compound	case	theory	remark	passivation reaction energy (negative if exothermic) exchanging atoms with H2 molecules and F2 molecules (Fermi level at mid-gap of amorphous InGaZnO4) [eV]	passivation reaction energy (negative if exothermic) from HF (Fermi level at mid-gap of amorphous InGaZnO4) [eV]
an O vacancy with added H and F near the interface of amorphous Al2O3 on amorphous InGaZnO4	0.4 Å into the amorphous Al2O3 from interface 2	r²SCAN	one site in one model; includes a wider rearrangement of the stack; an unsure charge correction; a lower structure may be missing; not checked against measurements	-5.05	-2.23